monoclinic Ga2O3(100) covered by cubic Fe3O4(100)
functional: r2SCAN+rVV10 with HSE06 band edges
remark: this method failed a lab check: a barrier's change between two metals on one substrate
Schottky barrier height for electrons: 0.08 eV
Schottky barrier height for holes: 4.08 eV

γ′-Cu3Al(100) on rhombohedral InSe(0001)
functional: r2SCAN+rVV10
minimum atom–atom distance between film and substrate: 2.47 angstrom
dipole potential step across the interface: 0.45 eV

PrN0.14O1.29/4H-SiC stack
functional: dielectric-dependent PBE0
remark: a learned potential made the glass; 4f levels left out
theoretical energy gap of the insulator: 3.672 eV

P-3m1 La2O3(01-11) on Pm-3m K3OI(100)
functional: r2SCAN+rVV10 with HSE06 band edges
valence band offset of the film with respect to the substrate: -0.84 eV
conduction band offset of the film with respect to the substrate: 2.08 eV

tetragonal NbAs(101) on tetragonal BPO4(100)
functional: r2SCAN+rVV10
remark: this method failed a lab check: work of separation
work of separation per unit area: 0.38 J/m^2

Al0.8Si0.2O1.6/SiGe stack
functional: r2SCAN with hybrid band edges
remark: a learned potential made the glass; this method failed its lab check
CBO (insulator minus the semiconductor): 2.455 eV
VBO (barrier for holes from the semiconductor into the insulator): 4.197 eV

Cmcm BaCu4S3(010) on Fd-3m Si(111)
functional: r2SCAN+rVV10 with HSE06 band edges
valence band offset of the film with respect to the substrate: 0.10 eV
conduction band offset of the film with respect to the substrate: -0.15 eV

Ga0.875Al0.125N–Al0.8125In0.1875N heterointerface on a (0001) GaN substrate
functional: HSE06 + SOC
conduction band offset of the second layer with respect to the first layer: 0.158 eV
theoretical bandgap of the first layer: 3.466 eV
theoretical bandgap of the second layer: 3.668 eV

R32 Ni3S2(10-11) on Pn-3m SiC2N4(100)
functional: r2SCAN+rVV10
minimum atom–atom distance between film and substrate: 1.88 angstrom
dipole potential step across the interface: -0.88 eV

orthorhombic YGe(010) on hexagonal ZnS(10-10) [4H polytype]
functional: r2SCAN+rVV10
minimum atom–atom distance between film and substrate: 2.63 angstrom
dipole potential step across the interface: -1.85 eV

C49-TiSi2 on Si(100), with segregated Bi
functional: DFT-r2SCAN
specific interfacial energy: 1.71 J/m^2

R-3m Sb(0001) on R-3m KHoS2(10-11)
functional: r2SCAN+rVV10
minimum atom–atom distance between film and substrate: 3.24 angstrom
dipole potential step across the interface: 1.09 eV

Zn(0001) on top of SrO-terminated cubic perovskite-structured SrTiO3(001)
functional: r2SCAN+rVV10
remark: this method failed a lab check: a work of adhesion's change between two substrates
interface separation energy: 0.72 J/m^2
min(W_sep, 2γ_metal): 0.72 J/m^2

V3Pd on Ge(110)
functional: DFT-r2SCAN
specific interfacial energy: 0.42 J/m^2

Lu2Ti2O7/GaN stack
functional: r2SCAN with hybrid band edges
remark: a learned potential made the glass
VBO (barrier for holes from the semiconductor into the insulator): 0.97 eV

cubic SiC2N4(110)/orthorhombic Ca3GeO(001) heterointerface
functional: r2SCAN+rVV10 with HSE06 band edges
valence band offset of the film with respect to the substrate: -3.12 eV
conduction band offset of the film with respect to the substrate: 1.83 eV